First-principles data

| Formula | Symmetry | Method | Result |
|---|---|---|---|
| K4Ce3PaS8 | #166 | r2SCAN+rVV10 | electrons per atom (filled shells, K 3p) 6.0; band centre from the Fermi level (filled shells, K 3p) -15.34 eV; electrons per atom (filled shells, Ce 5d) 1.8; electrons per atom (filled shells, Ce 4f) 1.2; band centre from the Fermi level (filled shells, Ce 4f) -0.98 eV; electrons per atom (filled shells, Pa 6d) 2.3 |
| La2ScAg3Sn4 | #115 | DFT-r2SCAN | electrons per atom (filled shells, La 5d) 2.0; band centre from the Fermi level (filled shells, La 5d) -2.28 eV; electrons per atom (filled shells, La 4f) 0.2; band centre from the Fermi level (filled shells, La 4f) -1.54 eV; electrons per atom (filled shells, Sc 3d) 1.7; band centre from the Fermi level (filled shells, Sc 3d) -1.72 eV |